{"compound": "TiPdNiAl", "space_group": "P6̄m2", "system": "biaxial ε∥ = +2%, (101̄0) plane", "method": "r²SCAN", "c [Å]": 8.135, "mass density [g/cm³]": 6.740, "⟨dNN⟩ [Å]": 2.488, "shortest bond length from Ti to its first coordination sphere [Å]": 2.637, "distance from titanium to the furthest atom in its first coordination sphere [Å]": 3.009, "out-of-plane strain normal to (101̄0) [%]": -1.757}
{"compound": "Cs₂Ba₂AsSb", "space_group": "P4mm", "method": "r²SCAN", "Voigt–Reuss–Hill shear modulus [GPa]": 5.20, "aggregate Young's modulus Y (VRH) [GPa]": 13.86, "C11 [GPa]": 25.15, "C12 [GPa]": 4.05, "C13 [GPa]": 10.62}
{"compound": "Sc₂FeAl₄Sn₂", "space_group": "I4/mmm", "method": "r²SCAN", "V/N [A^3/atom]": 18.9}
{"compound": "PtCoAl", "space_group": "C2/m", "method": "LDA", "remark": "doubtful: it includes the strain energy of another functional's geometry", "formation energy [eV/atom]": -0.59}
{"compound": "AgCr₄MnSe₈", "space_group": "F4̄3m", "method": "v2-sregTM", "D(E) averaged from about 0.4 eV below to about 0.4 eV above EF [states/eV per atom]": 0.249, "spin polarisation near the Fermi level [%]": 85.95, "max. atomic spin moment ms [μ_B]": 4.087}
{"compound": "Hf₃Rh₂PtAl₃", "space_group": "P6̄2m", "method": "SevenNet-0 (machine-learned potential)", "remark": "doubtful: it relaxed to a cell whose proportions differ from the given one's by over 8%", "C44 [GPa]": 44.62, "isotropic Poisson ratio (VRH)": 0.410, "vL (polycrystal) [km s⁻¹]": 4.257, "vt (polycrystal) [km s⁻¹]": 1.661, "Debye temperature from elastic wave velocities [K]": 217.8}
{"compound": "ScCsSe₂", "space_group": "R3̄m", "method": "GGA-PBEsol", "bulk modulus [GPa]": 42}
{"compound": "PbCa2CuSi2O8", "space_group": "P-3m1", "system": "on the lattice of BaCa2CuSi2O8", "method": "MVS", "magnetic moment [μB per atom]": 0.07}
{"compound": "AgCu₄PdSn₂", "space_group": "Pmm2", "method": "PET-OMat-S (machine-learned potential)", "V/N [A^3/atom]": 15.6}
{"compound": "TiTaFeIr", "space_group": "F4̄3m", "method": "GGA-PBEsol", "Debye temperature from elastic wave velocities [K]": 299.3}
{"compound": "Na₂PtS₂", "space_group": "Immm", "system": "ε_[010] = -1.6%, uniaxial", "method": "HSE", "remark": "doubtful", "electron effective mass m* [m₀]": 0.41}
{"compound": "Ti₃ZrBi₂P₂", "space_group": "P3m1", "method": "PET-OMat-S (machine-learned potential)", "bulk modulus [GPa]": 102}
{"compound": "TaSb", "space_group": "P2₁3", "system": "at the lattice parameters of ScSb", "method": "PET-OMat-S (machine-learned potential)", "vL (polycrystal) [km s⁻¹]": 2.642, "vt (polycrystal) [km s⁻¹]": 0.932, "Debye temperature from elastic wave velocities [K]": 109.9}
{"compound": "RhSn₂", "space_group": "Cmce", "system": "ε_[100] = -2%, uniaxial", "method": "HSE", "total energy per atom referenced to zero strain [meV/atom]": 3.982, "uniaxial normal stress (compression negative) [GPa]": -3.008}
{"compound": "Ta4V6GeSi", "space_group": "P-3m1", "system": "+2% biaxial strain in the (0001) plane, other dimensions held", "method": "SCAN", "D(E) averaged from about 0.4 eV below to about 0.4 eV above EF [states/eV per atom]": 1.093}
{"compound": "Co₂Al", "space_group": "P6₃/mmc", "method": "vdW-DF-cx", "remark": "doubtful: it includes the strain energy of another functional's geometry", "formation energy [eV/atom]": -0.19}